HfZrCTe (P63mc), neutral Te-on-Hf antisite, 32-atom cell by MS-PBEl -> D(E) averaged from about 0.4 eV below to about 0.4 eV above EF 0.275 states/eV per atom